## vacant O site in low-density amorphous InGaZnO4 (mass density 4.75 g/cm³), 168-atom sample no. 2
HISS results
remark: a learned potential made the glass; not checked against measurements
transition level below conduction band (+2/0, between each charge's most stable site): 0.38 eV

## amorphous Al2O3 with 7.2 OH per 100 Å² of surface, reaction O-H* + Ru(EtCp)2 → O-Ru(EtCp)* + EtCpH (Ru(EtCp)2 = bis(ethylcyclopentadienyl)ruthenium) at a full inhibitor layer of ethanol (bound by EtOH + OH* → C2H5O* + H2O; 5.4 per nm²), 1.11 nm² cell, gas at 10 Pa
transition-state theory on optB88-vdW//r2SCAN+rVV10 results
remark: not checked against measurements; a higher saddle may lie on the way; from a constrained structure, not a true saddle; one patch of a glass that a learned potential made; the slab has a lower form; with estimated vibrations
log10 of the net rate per site in s⁻¹, ignoring competing reactions (150 °C): -43.4
log10 of the net rate per site in s⁻¹, ignoring competing reactions (250 °C): -35.6
log10 of the net rate per site in s⁻¹, ignoring competing reactions (350 °C): -30.3

## regular Si-Si bond with added 2 H near the interface of Si4O5N2 on Si(001), 1.0 Å into the Si from interface 1
HSE06 results
remark: one site in one model; not checked against measurements
binding energy (positive if bound) relative to 2 free H atoms (charge +2 before and after): 5.90 eV
binding energy (positive if bound) relative to 2 free H atoms (charge 0 before and after): 4.56 eV
binding energy (positive if bound) relative to 2 free H atoms (Fermi level at the VBM of Si): 4.57 eV
binding energy (positive if bound) relative to 2 free H atoms (Fermi level at mid-gap of Si): 4.56 eV
binding energy (positive if bound) relative to 2 free H atoms (Fermi level at the CBM of Si): 4.56 eV

## MgCp2 adsorbed on bare rutile TiO2(110), coverage 0.87 per nm², intact
rev-vdW-DF2//r2SCAN+rVV10 results
remark: not checked against measurements; partly dissociated, with a bond stretched by over 18%; depends on the slab's thickness
adsorption energy (negative if bound): -1.54 eV

## bond scission of adsorbed CHCHC that gives CHC* and CH* on Si-terminated WSi2(112) with the tetragonal crystal structure
RPBE//rev-vdW-DF2 results
remark: not checked against measurements; the surface itself rearranges
reaction energy (each species adsorbed separately): 0.29 eV

## Mo [#229], in shear on (123) along [-1-11], other stresses relaxed
r2SCAN results
strain normal to the plane (at 19.2% shear strain): 1.1 %
strain normal to the plane (at 21% shear strain): 1.4 %

## baddeleyite-type HfO2, substitutional Se impurity at the O site (SeO), on the O site with 4 Hf neighbours at a mean 2.20 Å, net spin 0 μB at charge +6 and 1 μB at charge +5, in a metastable form at charge +6
DD-r2SCAN results
remark: it has rearranged away from the named sites; a lower electronic state was found; one charge is never the lowest (negative U); an unsure charge correction; such values missed their lab check
vertical emission energy if radiative (electron capture at charge +6): 2.38 eV

## amorphous InGaO_x (In/Ga = 1/1), O atom (bonded to 2 In and 2 Ga at 1.87 to 2.54 Å), defect-free, quenched sample 1
r2SCAN results
remark: such values missed their lab check; a learned potential made the glass
quadrupole coupling C_Q of ¹⁷O: 3.81 MHz
field-gradient asymmetry η: 0.61

## the intermediate in the aqueous cleavage of the Si-O bond of Si(CH3)2-O in the ring Si(CH3)2O(SiH2O)2 (a cluster model of a low-k organosilicate) by OH⁻, 3 further explicit waters, etchant at 1 mol/L, associative path; at this point: adduct
B3LYP-D4/C-PCM results
Si-O distance (bond to the leaving group): 1.849 Å

## SnO2 (P42/mnm) doped on the Sn site at an atomic ratio Hf/(Hf + Sn) = 3.12% (8.6×10²⁰ cm⁻³), periodic array of neutral dopants, at the undoped r2SCAN lattice, no spin-orbit coupling
LAK on r2SCAN geometries results
remark: not checked against measurements
shift of the valence band edge on doping (aligned at the host's cores): 0.001 eV
spectral weight kept by the valence band edge: 100 %
share of the valence band edge on Hf: 0.0 %
shift of the conduction band edge on doping (aligned at the host's cores): 0.111 eV
spectral weight kept by the conduction band edge: 97 %
share of the conduction band edge on Hf: 0.6 %

## gas-phase reaction W(CO)4 → W(CO)3 + CO
CCSD(T)//PBE0-D3(BJ) results
bond dissociation enthalpy at 298 K: 172.4 kJ/mol

## loss of one H atom from adsorbed CH3C(CH)CH2 to the Al/Ni-terminated NiAl(110) surface, leaving CH3C(CH)CH* and H*
r2SCAN+rVV10//rev-vdW-DF2 results
remark: the same calculation in rev-vdW-DF2 missed its lab check
activation barrier from the adsorbed reactant: 0.66 eV

## glassy Si2N2O, reaction Si-N + HF → Si-F + H-N of one molecule with one Si-N bond, at one 1.73 Å bond picked for a low transition state, with the attacked Si bonded to 3 O and 1 N, and the leaving N to 3 Si at angles of 116° and 123° to the bond, at the transition state
r2SCAN+rVV10 results
remark: a learned potential made the glass; other bonds change too; the highest of 2 saddles; the attacked bond doesn't fully break
imaginary wavenumber with the rest of the glass held still: 274 cm-1
distance from the attacked Si to the leaving N: 1.82 Å
distance from the attacked Si to the molecule's F: 2.64 Å
distance from the molecule's F to the transferred H: 1.19 Å
distance from the leaving N to the transferred H: 1.27 Å

## O3/α-cristobalite SiO2(101) with 4.9 Si–CH3 nm⁻², coverage 0.61 per nm², intact
r2SCAN+rVV10 results
remark: not checked against measurements; at best metastable, as a reacted form is lower in r2SCAN+rVV10
adsorption energy (negative if bound): -0.24 eV

## NTi [#225], (112) facet, unreconstructed, vicinal to N-ended (111), second lowest-energy edge termination in PBEsol at midway chemical potentials, whose least coordinated atom is Ti with 3 neighbours, with 1.3 fewer N atoms per period than the crystal and its terraces would have
r2SCAN+rVV10 on rescaled PBEsol geometries results
remark: not checked against measurements; run without spin, though a magnetic state lies lower
work function: 4.01 eV
lab value: NTi (Fm-3m): work function 3.74 eV

## hcp Ru [#194], migration of the H interstitial, path: the lowest for long-range travel along one line
RPBE results
remark: the same calculation in PBEsol missed its lab check
migration volume (positive if pressure raises the barrier): 1.1 Å³
slope of the migration barrier with tensile biaxial strain in the (001) plane: -71 meV/%
slope of the migration barrier with tensile strain under uniaxial stress along [100]: -26 meV/%

## a-Si3N4 with 4.3 NH2/nm² and 4.3 NH/nm², RuO4 adsorbed on a full inhibitor layer of butanoic acid (bound by nPrCOOH + NH2* → C4H7O2* + NH3; 4.3 per nm²), 1.16 nm² cell
transition-state theory on optB88-vdW//r2SCAN+rVV10 results
remark: not checked against measurements; one patch of a glass that a learned potential made; the slab has a lower form; with estimated vibrations
Arrhenius activation energy of molecular desorption (250 °C): 0.54 eV
log10 of the rate constant of molecular desorption in s⁻¹ (150 °C): 9.0
log10 of the rate constant of molecular desorption in s⁻¹ (250 °C): 10.2
log10 of the rate constant of molecular desorption in s⁻¹ (350 °C): 11.1

## AlRu [#221], P at an interstitial site (P_{i})
RPBE + defect scattering theory results
remark: not checked against measurements; a host atom left its site as it relaxed
residual resistivity in the dilute limit: 4.12 μΩ cm per at.%

## cell of 16 MgO formula units in the NaCl structure with 2 Be substituting for Mg, one quasi-random cell, (111) film clamped to the lattice of VN, space group P1, pseudocubic axes a ≤ b ≤ c, single domain at 0 K and fixed strain
LDA results
remark: the same calculation in r2SCAN+rVV10 missed its lab check; r2SCAN+rVV10 misses the rise in permittivity seen in real (Be,Mg)O films
mean static permittivity: 9.99
static permittivity normal to the film: 9.60
static permittivity along a: 10.7
static permittivity along b: 9.55
static permittivity along c: 9.78

## polar Pca2₁ HfO2 containing Al on 6.25% of cation sites together with compensating O-site vacancies on 1.56% of O sites, (001) film at +2% biaxial strain, one quasi-random Hf30Al2O63 cell, uniform polarization reversal through the tetragonal structure
r2SCAN+rVV10 results
remark: the tetragonal structure is no minimum here, so the path may pass by others
mean travel of the anions relative to the cations: 0.416 Å
effective charge of an anion over its travel: -1.86 e

## FCC Cu grain boundary (Σ9, asymmetric tilt, axis [1-10], planes (111)/(-1-15))
RPBE results
remark: the same calculation in r2SCAN missed its lab check; a lower structure may exist; may depend on the cell's size
grain boundary energy: 0.591 J/m²

## Al3Sc [#221], substitutional Mg impurity at the Al site (MgAl)
PBEsol results
remark: not checked against measurements
formation energy relative to that of Mg's most stable site (extreme Al-rich limit, where a native defect costs no energy): 0.84 eV
formation energy relative to that of Mg's most stable site (extreme Sc-rich limit, where a native defect costs no energy): 0.00 eV
formation energy relative to that of Mg's most stable site (chemical potentials midway between their two extremes): 0.00 eV

## complex of one oxygen vacancy and one added hydrogen atom near the boundary between an amorphous Al2O3 film and bixbyite-phase In2O3(001), 5.2 Å into the amorphous Al2O3 from interface 1
HSE06 results
remark: one site in one model; a nearby site is lower; a lower state of another sort isn't counted; a lower structure may be missing; the passivant doesn't stay bonded at the defect; includes a wider rearrangement of the stack; not checked against measurements
binding energy (positive if bound) relative to a free H atom (charge +2 before and after): 2.35 eV
binding energy (positive if bound) relative to a free H atom (Fermi level at the VBM of bixbyite In2O3): 8.44 eV
binding energy (positive if bound) relative to a free H atom (Fermi level at mid-gap of bixbyite In2O3): 7.14 eV

## gaseous SbCl2(NCO), name: dichloro(isocyanato)antimony
binary-encounter-Bethe (BEB) theory on Hartree-Fock orbitals with an ωB97M-V threshold results
remark: not checked against measurements
total electron-impact ionization cross section at 12 eV: 0.153 Å²
total electron-impact ionization cross section at 15 eV: 1.38 Å²
total electron-impact ionization cross section at 20 eV: 4.35 Å²
total electron-impact ionization cross section at 30 eV: 8.75 Å²
total electron-impact ionization cross section at 50 eV: 12.5 Å²
total electron-impact ionization cross section at 70 eV: 13.4 Å²